Calculated properties

A Zn atom (neighbours O at 1.93, 1.96, 1.99 and 2.04 Å; nearest metal Ga at 2.97 Å; 2.04 Å from the defect) at an O vacancy (charge +2; the missing O was bonded to 1 In and 2 Zn; nearest metals Zn at 2.0 Å, In at 2.2 Å, Zn at 2.4 Å, Ga at 2.7 Å and Ga at 2.7 Å) in amorphous InGaZnO4 (a-InGaZnO4) was studied in r2SCAN (remark: not checked against measurements; a learned potential made the glass; without the cell's charged background, about 0.2 eV higher per unit of positive charge; with the core hole its sign may differ), where its initial-state Zn 1s core-level shift (CLS) from the mean Zn binding energy in the defect-free film equals -0.01 eV and its Zn 1s binding energy shift in the initial-state approximation, relative to the same atom without the defect equals 0.40 eV.
A Zn atom (bonded to 4 O; 4.00 Å from the defect) at an O vacancy (charge 0; the missing O was bonded to 2 Ga and 1 Zn; nearest metals Ga at 1.4 Å, Zn at 1.9 Å, Ga at 2.0 Å, Ga at 3.3 Å and Ga at 3.4 Å) in amorphous gallium zinc oxide with an atomic Ga:Zn ratio of 1:1 was studied in r2SCAN (remark: not checked against measurements; a learned potential made the glass; with the core hole its sign may differ), where its initial-state Zn 1s core-level shift (CLS) from the mean Zn binding energy in the defect-free film equals 0.01 eV and its Zn 1s binding energy shift in the initial-state approximation, relative to the same atom without the defect equals 0.22 eV.
Within r2SCAN, a Zn atom (bonded to 4 O; 3.96 Å from the defect) at interstitial H (charge +1; as a hydroxyl; nearest metals Zn at 2.3 Å, Zn at 2.4 Å, Zn at 2.5 Å, Zn at 2.5 Å and Zn at 2.8 Å) in amorphous indium zinc oxide with an atomic In:Zn ratio of 1:5 (remark: not checked against measurements; a learned potential made the glass; without the cell's charged background, about 0.2 eV higher per unit of positive charge; with the core hole its sign may differ) is found to have an initial-state Zn 1s core-level shift (CLS) from the mean Zn binding energy in the defect-free film of -0.24 eV and a Zn 1s binding energy shift in the initial-state approximation, relative to the same atom without the defect of 0.01 eV.
A Zn atom (bonded to 5 O; 3.36 Å from the defect) at an O vacancy (charge +2; the missing O was bonded to 4 Zn; nearest metals Zn at 1.9 Å, Zn at 2.0 Å, Zn at 2.3 Å, Zn at 2.4 Å and Ga at 2.9 Å) in amorphous Ga-Zn oxide (Ga:Zn = 1:5) was studied in r2SCAN (remark: not checked against measurements; a learned potential made the glass; without the cell's charged background, about 0.2 eV higher per unit of positive charge; with the core hole its sign may differ), where its initial-state Zn 1s core-level shift (CLS) from the mean Zn binding energy in the defect-free film equals 0.06 eV and its Zn 1s binding energy shift in the initial-state approximation, relative to the same atom without the defect equals -0.11 eV.
Within r2SCAN, a Zn atom (bonded to 4 O; 3.83 Å from the defect) at interstitial H (charge -1; as H on metal; nearest metals In at 1.9 Å, In at 1.9 Å, Ga at 3.2 Å, Ga at 3.3 Å and Ga at 3.3 Å) in amorphous InGaZnO_x (In/Ga/Zn molar ratio 3/1/1) (remark: not checked against measurements; a learned potential made the glass; usually not the lowest form at this charge; without the cell's charged background, about 0.2 eV higher per unit of positive charge; with the core hole its sign may differ) is found to have an initial-state Zn 1s core-level shift (CLS) from the mean Zn binding energy in the defect-free film of -0.55 eV and a Zn 1s binding energy shift in the initial-state approximation, relative to the same atom without the defect of -0.06 eV.
Within r2SCAN, a Zn atom (bonded to 4 O; 3.97 Å from the defect) at interstitial H (charge -1; as H on metal; nearest metals Zn at 1.7 Å, In at 1.9 Å, Zn at 2.2 Å, In at 2.5 Å and Zn at 2.9 Å) in amorphous indium zinc oxide with an atomic In:Zn ratio of 1:3 (remark: not checked against measurements; a learned potential made the glass; usually not the lowest form at this charge; without the cell's charged background, about 0.2 eV higher per unit of positive charge; with the core hole its sign may differ) is found to have an initial-state Zn 1s core-level shift (CLS) from the mean Zn binding energy in the defect-free film of 0.01 eV and a Zn 1s binding energy shift in the initial-state approximation, relative to the same atom without the defect of -0.16 eV.
Within r2SCAN, a Zn atom (bonded to 4 O; 2.80 Å from the defect) at an O vacancy holding two H (charge 0; as two H on metals; the missing O was bonded to 1 In and 2 Zn; nearest metals Zn at 1.9 Å, In at 2.1 Å, Zn at 2.1 Å, Zn at 2.8 Å and Zn at 3.0 Å) in amorphous InGaZnO_x (In/Ga/Zn molar ratio 5/1/6) (remark: not checked against measurements; a learned potential made the glass; includes a lasting rearrangement of the glass; with the core hole its sign may differ) is found to have an initial-state Zn 1s core-level shift (CLS) from the mean Zn binding energy in the defect-free film of 0.25 eV and a Zn 1s binding energy shift in the initial-state approximation, relative to the same atom without the defect of -0.02 eV.
A Zn atom (bonded to 5 O; 3.12 Å from the defect) at interstitial H (charge -1; as a hydroxyl; nearest metals Ga at 2.4 Å, Zn at 2.7 Å, Ga at 2.7 Å, Ga at 3.0 Å and Zn at 3.1 Å) in amorphous gallium zinc oxide with an atomic Ga:Zn ratio of 2:1 was studied in r2SCAN (remark: not checked against measurements; a learned potential made the glass; metals trap two of the electrons; without the cell's charged background, about 0.2 eV higher per unit of positive charge; with the core hole its sign may differ), where its initial-state Zn 1s core-level shift (CLS) from the mean Zn binding energy in the defect-free film equals -0.04 eV and its Zn 1s binding energy shift in the initial-state approximation, relative to the same atom without the defect equals 0.09 eV.
A Zn atom (neighbours O at 1.94, 1.98 and 1.99 Å; H at 1.67 Å; nearest metal Zn at 2.98 Å; 1.67 Å from the defect) at an O vacancy holding one H (charge -1; as H on metal; the missing O was bonded to 3 In and 1 Zn; nearest metals In at 2.2 Å, In at 2.2 Å, Zn at 2.3 Å, In at 2.3 Å and In at 3.1 Å) in amorphous indium zinc oxide with an atomic In:Zn ratio of 1:2 was studied in r2SCAN (remark: not checked against measurements; a learned potential made the glass; it may ionize in a larger cell; metals trap two of the electrons, and in HSE06 such forms are almost never as stable as charge +1; without the cell's charged background, about 0.2 eV higher per unit of positive charge; with the core hole its sign may differ), where its initial-state Zn 1s core-level shift (CLS) from the mean Zn binding energy in the defect-free film equals 0.33 eV and its Zn 1s binding energy shift in the initial-state approximation, relative to the same atom without the defect equals 0.62 eV.
Within r2SCAN, a Zn atom (bonded to 4 O; 3.74 Å from the defect) at an O vacancy (charge +2; the missing O was bonded to 1 In and 3 Ga; nearest metals Ga at 2.1 Å, Ga at 2.2 Å, Ga at 2.3 Å, In at 2.5 Å and Ga at 3.1 Å) in amorphous In-Ga-Zn oxide (In:Ga:Zn = 1:4:1) (remark: not checked against measurements; a learned potential made the glass; includes a lasting rearrangement of the glass; without the cell's charged background, about 0.2 eV higher per unit of positive charge; with the core hole its sign may differ) is found to have an initial-state Zn 1s core-level shift (CLS) from the mean Zn binding energy in the defect-free film of 0.61 eV and a Zn 1s binding energy shift in the initial-state approximation, relative to the same atom without the defect of 0.33 eV.
Within r2SCAN, a Zn atom (bonded to 4 O; 3.23 Å from the defect) at interstitial H (charge +1; as a hydroxyl; nearest metals In at 2.5 Å, In at 2.7 Å, In at 2.8 Å, Zn at 2.9 Å and Zn at 3.1 Å) in amorphous InGaZnO_x (In/Ga/Zn molar ratio 2/1/3) (remark: not checked against measurements; a learned potential made the glass; without the cell's charged background, about 0.2 eV higher per unit of positive charge; with the core hole its sign may differ) is found to have an initial-state Zn 1s core-level shift (CLS) from the mean Zn binding energy in the defect-free film of -0.04 eV and a Zn 1s binding energy shift in the initial-state approximation, relative to the same atom without the defect of 0.04 eV.
Within r2SCAN, a Zn atom (bonded to 5 O; to 4 O without the defect; 3.59 Å from the defect) at interstitial H (charge -1; as H on metal; nearest metals Ga at 1.6 Å, Zn at 1.7 Å, Zn at 2.8 Å, Ga at 3.1 Å and Zn at 3.4 Å) in amorphous gallium zinc oxide with an atomic Ga:Zn ratio of 1:2 (remark: not checked against measurements; a learned potential made the glass; usually not the lowest form at this charge; includes a lasting rearrangement of the glass; without the cell's charged background, about 0.2 eV higher per unit of positive charge; with the core hole its sign may differ) is found to have an initial-state Zn 1s core-level shift (CLS) from the mean Zn binding energy in the defect-free film of -0.26 eV and a Zn 1s binding energy shift in the initial-state approximation, relative to the same atom without the defect of -0.08 eV.
A Zn atom (bonded to 4 O; 2.88 Å from the defect) at interstitial H (charge -1; as H on metal; nearest metals Zn at 1.7 Å, Ga at 1.9 Å, Zn at 2.1 Å, Ga at 2.4 Å and Zn at 2.9 Å) in amorphous InGaZnO_x (In/Ga/Zn molar ratio 1/3/6) was studied in r2SCAN (remark: not checked against measurements; a learned potential made the glass; usually not the lowest form at this charge; without the cell's charged background, about 0.2 eV higher per unit of positive charge; with the core hole its sign may differ), where its initial-state Zn 1s core-level shift (CLS) from the mean Zn binding energy in the defect-free film equals -0.17 eV and its Zn 1s binding energy shift in the initial-state approximation, relative to the same atom without the defect equals -0.02 eV.
A Zn atom (bonded to 4 O; 3.74 Å from the defect) at an O vacancy holding one H (charge -1; as H on metal; the missing O was bonded to 2 Ga and 1 Zn; nearest metals Ga at 1.5 Å, Ga at 1.7 Å, Zn at 2.3 Å, Ga at 3.2 Å and Ga at 3.3 Å) in amorphous InGaZnO_x (In/Ga/Zn molar ratio 1/3/2) was studied in r2SCAN (remark: not checked against measurements; a learned potential made the glass; metals trap two of the electrons, and in HSE06 such forms are almost never as stable as charge +1; without the cell's charged background, about 0.2 eV higher per unit of positive charge; with the core hole its sign may differ), where its initial-state Zn 1s core-level shift (CLS) from the mean Zn binding energy in the defect-free film equals 0.44 eV and its Zn 1s binding energy shift in the initial-state approximation, relative to the same atom without the defect equals 0.10 eV.
A Zn atom (bonded to 4 O; 2.84 Å from the defect) at an O vacancy holding one H (charge -1; as H on metal; the missing O was bonded to 1 In and 2 Zn; nearest metals Zn at 1.7 Å, Zn at 1.9 Å, In at 2.1 Å, Zn at 3.3 Å and Zn at 3.5 Å) in amorphous indium zinc oxide with an atomic In:Zn ratio of 1:1 was studied in r2SCAN (remark: not checked against measurements; a learned potential made the glass; it may ionize in a larger cell; metals trap two of the electrons, and in HSE06 such forms are almost never as stable as charge +1; without the cell's charged background, about 0.2 eV higher per unit of positive charge; with the core hole its sign may differ), where its initial-state Zn 1s core-level shift (CLS) from the mean Zn binding energy in the defect-free film equals -0.15 eV and its Zn 1s binding energy shift in the initial-state approximation, relative to the same atom without the defect equals 0.19 eV.
Within r2SCAN, a Zn atom (neighbours O at 1.97, 2.04, 2.07 and 2.16 Å; H at 1.73 Å; nearest metal In at 2.99 Å; 1.52 Å from the defect) at an O vacancy holding one H (charge -1; as H on metal; the missing O was bonded to 1 In, 1 Ga and 1 Zn; nearest metals Zn at 1.5 Å, In at 2.1 Å, Ga at 2.5 Å, Zn at 3.3 Å and Zn at 3.4 Å) in amorphous In-Ga-Zn oxide (In:Ga:Zn = 5:1:3) (remark: not checked against measurements; a learned potential made the glass; it may ionize in a larger cell; metals trap two of the electrons, and in HSE06 such forms are almost never as stable as charge +1; without the cell's charged background, about 0.2 eV higher per unit of positive charge; with the core hole its sign may differ) is found to have an initial-state Zn 1s core-level shift (CLS) from the mean Zn binding energy in the defect-free film of -0.25 eV and a Zn 1s binding energy shift in the initial-state approximation, relative to the same atom without the defect of -0.18 eV.
A Zn atom (bonded to 4 O; 3.64 Å from the defect) at an O vacancy (charge 0; the missing O was bonded to 1 In, 1 Ga and 1 Zn; nearest metals In at 1.8 Å, Ga at 2.5 Å, Zn at 2.6 Å, Zn at 2.7 Å and In at 3.3 Å) in amorphous InGaZnO_x (In/Ga/Zn molar ratio 3/2/1) was studied in r2SCAN (remark: not checked against measurements; a learned potential made the glass; it may ionize in a larger cell; with the core hole its sign may differ), where its initial-state Zn 1s core-level shift (CLS) from the mean Zn binding energy in the defect-free film equals 0.21 eV and its Zn 1s binding energy shift in the initial-state approximation, relative to the same atom without the defect equals 0.04 eV.
A Zn atom (bonded to 4 O; 3.25 Å from the defect) at an O vacancy holding one H (charge +1; as H on metal; the missing O was bonded to 3 In; nearest metals In at 2.0 Å, In at 2.1 Å, In at 2.4 Å, Ga at 3.1 Å and Zn at 3.3 Å) in amorphous InGaZnO_x (In/Ga/Zn molar ratio 2/3/1) was studied in r2SCAN (remark: not checked against measurements; a learned potential made the glass; without the cell's charged background, about 0.2 eV higher per unit of positive charge; with the core hole its sign may differ), where its initial-state Zn 1s core-level shift (CLS) from the mean Zn binding energy in the defect-free film equals 0.23 eV and its Zn 1s binding energy shift in the initial-state approximation, relative to the same atom without the defect equals 0.02 eV.
A Zn atom (neighbours O at 1.83, 1.85 and 2.01 Å; nearest metal In at 2.82 Å; 3.11 Å from the defect) at interstitial H (charge +1; as a hydroxyl; nearest metals Zn at 2.5 Å, In at 2.6 Å, In at 2.7 Å, In at 3.1 Å and Zn at 3.1 Å) in amorphous indium zinc oxide with an atomic In:Zn ratio of 2:1 was studied in r2SCAN (remark: not checked against measurements; a learned potential made the glass; includes a lasting rearrangement of the glass; without the cell's charged background, about 0.2 eV higher per unit of positive charge; with the core hole its sign may differ), where its initial-state Zn 1s core-level shift (CLS) from the mean Zn binding energy in the defect-free film equals 0.93 eV and its Zn 1s binding energy shift in the initial-state approximation, relative to the same atom without the defect equals 0.67 eV.